Calculated properties

At the PBEsol with spin–orbit coupling level, tetragonal TiTe4 (space group P4/mcc, no. 124) shows a bulk resistivity at room temperature of 62.0 μΩ·cm.
At the r²SCAN level, hexagonal Ag5Sr (space group P6/mmm, no. 191) shows a bulk resistivity at room temperature of 7.8 μΩ·cm.
At the PBEsol with spin–orbit coupling level, hexagonal Sn3Zr5B (space group P6_3/mcm, no. 193) shows a bulk resistivity at room temperature of 63.0 μΩ·cm.
At the r²SCAN level, orthorhombic RuMo3Nb4 (space group Pmmm, no. 47) shows a bulk resistivity at room temperature of 8.7 μΩ·cm.
At the r²SCAN level, tetragonal AlZnIr2 (space group P4/mmm, no. 123) shows a bulk resistivity at room temperature of 2.9 μΩ·cm.
According to r²SCAN, Mg2Lu Laves phase has a bulk resistivity at room temperature of 25.0 μΩ·cm.
According to r²SCAN, orthorhombic Ga3RuScY2Ge2 (space group Amm2, no. 38) has a bulk resistivity at room temperature of 72.0 μΩ·cm.
At the PBEsol level, L21 GaMnRu2 shows a bulk resistivity at room temperature of 32.0 μΩ·cm.
At the r²SCAN level, TaNb2Mo3 (space group P4/mmm) shows a bulk resistivity at room temperature of 5.0 μΩ·cm.
At the r²SCAN level, orthorhombic Sm2Li2Ge3 (space group Cmcm, no. 63) shows a bulk resistivity at room temperature of 67.0 μΩ·cm.
At the r²SCAN level, tetragonal Ga2Ni (space group I4/mmm, no. 139) shows a bulk resistivity at room temperature of 9.7 μΩ·cm.
At the r²SCAN level, cubic SnPdMg (space group F-43m, no. 216) shows a bulk resistivity at room temperature of 6.7 μΩ·cm.